r²SCAN predicts that IrRb4O4 (space group C2/m) has a mass per unit volume of 5.132 g/cc, a nearest-neighbor distance averaged over all atoms of 2.329 Å, a lattice parameter a of 9.687 Å, a b-axis lattice constant of 6.532 Å, a c lattice constant of 6.378 Å and an angle β between the conventional lattice vectors a and c of 106.5 degrees.

r²SCAN gives Hf5Se4 (space group I4/m) a mass per unit volume of 10.52 g/cc, a nearest-neighbor distance averaged over all atoms of 2.755 Å, a lattice parameter a of 10.42 Å, a c lattice constant of 3.513 Å and an average distance from the Se site to its 6 nearest neighbors of 2.773 Å.

r²SCAN gives Pd7Pt3Fe2 (space group C2/m) a mass per unit volume of 13.62 g/cc, a nearest-neighbor distance averaged over all atoms of 2.698 Å, a lattice parameter a of 9.543 Å, a b-axis lattice constant of 5.488 Å, a c lattice constant of 6.712 Å and an angle β between the conventional lattice vectors a and c of 90.40 degrees.

r²SCAN gives PdAl2 (space group Fm-3m) (-0.5% biaxial strain in the (110) plane) a mass per unit volume of 5.202 g/cc, a nearest-neighbor distance averaged over all atoms of 2.549 Å, a shortest Pd–X distance (X in the first shell) of 2.549 Å, a longest center-to-vertex distance in the Pd coordination polyhedron of 2.556 Å and a strain perpendicular to the (110) plane of 0.591 %.